r2SCAN+rVV10 predicts that the reaction O-[C3H9Si]* + MoO2Br2 → O-MoO2Br* + [C3H9Si]Br at a full inhibitor layer of (dimethylamino)trimethylsilane (bound by SiMe3(NMe2) + H* → SiC3H9* + C2H7N; 2.8 per nm²), less one molecule per cell, on a-SiO2 slab with 4.1 surface OH per nm² (1.45 nm² supercell) (remark: one patch of a glass that a learned potential made; the slab has a lower form) has a Bader charge of the reacting O atom at the transition state of -1.51 e, a Bader charge of the reacting Si atom at the transition state of 2.83 e, a Bader charge of the reacting Mo atom at the transition state of 2.51 e and a Bader charge of the reacting Br atom at the transition state of -0.56 e.